pristine platinum (111) substrate, surface Pt atom (bonded to 9 Pt, and to C of the adsorbate; 0.2 Å above the adsorbate-free surface's top heavy atom) beside reacted SiMe3(NHSiMe3) (split into C5H16NSi2 (on Pt) and CH3 (on Pt)), adsorption density 0.94 nm⁻² by PBEsol ΔSCF on r2SCAN+rVV10 geometries (remark: its lab check passed, but had no case like this; other products may be lower) → BE(Pt 4f7/2) relative to the Fermi edge with single-line experimental calibration 71.39 eV, ΔE_B(Pt 4f7/2) relative to the substrate line 0.32 eV